With DFT-PBEsol, we obtain for r-TiO₂ (rutile phase) ((111) film strained to 50% of the lattice mismatch with IrO₂, space group C2/m, ideal rutile axes with a ≤ b) (remark: the same calculation in PBEsol on the r2SCAN+rVV10 structure missed its lab check) an optical permittivity along a of 7.21, an optical permittivity along b of 7.21 and an optical permittivity along c of 8.65.
Calculations on HF on the Mo/Si-terminated (110) surface of tetragonal MoSi₂ with rev-vdW-DF2 yield a shortest bond from adsorbate F to surface Mo of 2.49 Å and a F-H bond length within the adsorbate of 0.96 Å.
With DFT-r2SCAN, we obtain for an O atom (bonded to 1 In and 2 Ga; 3.18 Å from the defect) at an O vacancy (charge 0; the missing O was bonded to 1 In and 2 Ga; nearest metals Ga at 1.6 Å, Ga at 1.8 Å, In at 2.2 Å, Ga at 3.2 Å and Ga at 3.5 Å) in amorphous InGaO_x (In/Ga = 1/2) (remark: not checked against measurements; a learned potential made the glass; with the core hole its sign may differ) an initial-state O 1s binding-energy shift (relative to its element's mean in the defect-free film) of 0.40 eV and an initial-state O 1s binding-energy shift (relative to the same atom without the defect) of 0.10 eV.
Calculations on P substituting for Ni at the Σ5 (310)[001] symmetric tilt grain boundary in NiAl with the CsCl structure (areal solute density 1/0.78 nm⁻²) with DFT-r2SCAN (remark: not checked against measurements; the solute relaxes over 1 Å off that site) yield a segregation energy from a substitutional site in bulk NiAl (negative if bound) (most stable site) of -2.16 eV.